Within SevenNet-l3i5 (machine-learned potential), monoclinic ordered PtGe₀.₁₂₅Si₀.₈₇₅ (space group Pm) (-3% [001] uniaxial strain) is found to have a strain energy of 5.358 meV/atom and an applied uniaxial stress (σ > 0 for tension) of -3.805 GPa.
Within CHGNet 0.3.0 (machine-learned potential), cubic Ni₄SiGeO₈ (space group F4̄3m) ((001) in-plane biaxial strain of -3%) is found to have a strain energy of 12.06 meV/atom and a mean in-plane stress σ∥ (positive = tensile) of -6.816 GPa.
monoclinic hafnium(IV) oxide (-1.5% [010] uniaxial strain) was studied in PBE, where its strain energy equals 2.198 meV/atom and its applied uniaxial stress (σ > 0 for tension) equals -3.882 GPa.
Within PET-OMAD-S (machine-learned potential), orthorhombic ordered Ge₀.₅Si₀.₅O₂ (space group P2₁2₁2) ((100) in-plane biaxial strain of +2.4%) is found to have a strain energy of 15.57 meV/atom and a mean in-plane stress σ∥ (positive = tensile) of 11.97 GPa.
Within PET-OMAD-S (machine-learned potential), monoclinic ZrPt₃Si₃Ge (space group Pm) ((001) in-plane biaxial strain of +2%) is found to have a strain energy of 8.348 meV/atom and a mean in-plane stress σ∥ (positive = tensile) of 4.054 GPa.
cubic ordered Sc₀.₂₅In₀.₇₅N (space group Pm3̄m) (+2.4% [111] uniaxial strain, lateral dimensions fixed) was studied in PBE, where its strain energy equals 7.056 meV/atom and its applied uniaxial stress (σ > 0 for tension) equals 7.619 GPa.
Within PBE, tetragonal Cu₂TlInSe₄ (space group I4̄) (-2.4% [001] uniaxial strain) is found to have a strain energy of 1.556 meV/atom and an applied uniaxial stress (σ > 0 for tension) of -0.746 GPa.
Within EAM (force field), orthorhombic MoFe (space group Cmme) (+1% [100] uniaxial strain) is found to have a strain energy of 0.982 meV/atom and an applied uniaxial stress (σ > 0 for tension) of 2.267 GPa.
monoclinic WCrB₈ (space group C2/m) ((100) in-plane biaxial strain of -3%) was studied in PET-OMat-S (machine-learned potential), where its strain energy equals 30.40 meV/atom and its mean in-plane stress σ∥ (positive = tensile) equals -21.40 GPa.
Al4P3As (space group Cm) (+2.4% biaxial strain in the (001) plane) was studied in GFN1-xTB (tight binding), where its strain energy equals 8.504 meV/atom and its mean in-plane stress σ∥ (positive = tensile) equals 2.558 GPa.
IrCoGeSi (space group P21) (-1.5% biaxial strain in the (001) plane) was studied in PBE, where its strain energy equals 4.275 meV/atom and its mean in-plane stress σ∥ (positive = tensile) equals -3.326 GPa.
Within MACE-MPA-0 (machine-learned potential), monoclinic Pt₄TiSi₃ (space group Pm) ((010) in-plane biaxial strain of -2.4%) is found to have a strain energy of 5.135 meV/atom and a mean in-plane stress σ∥ (positive = tensile) of -2.303 GPa.
Within SevenNet-0 (machine-learned potential), rhombohedral K₃Cu₃As₂ (space group R3̄m) ((0001) in-plane biaxial strain of +3%) is found to have a strain energy of 4.135 meV/atom and a mean in-plane stress σ∥ (positive = tensile) of 0.797 GPa.
Mn3Ga (space group P21/m) (+0.5% biaxial strain in the (010) plane) was studied in PBE, where its strain energy equals 0.520 meV/atom and its mean in-plane stress σ∥ (positive = tensile) equals 1.581 GPa.
A two-dimensional crystal of SnO (tin(II) oxide) (under an in-plane biaxial strain of +1.5%) was studied in SevenNet-0 (machine-learned potential), where its strain energy equals 3.525 meV/atom and its mean in-plane stress (σxx + σyy)/2 (negative in compression) equals 0.968 N/m.
Within PBEsol, Cs2SnBrClI4 (space group I4mm) (-1.5% biaxial strain in the (001) plane) is found to have a strain energy of 1.220 meV/atom and a mean in-plane stress σ∥ (positive = tensile) of -0.323 GPa.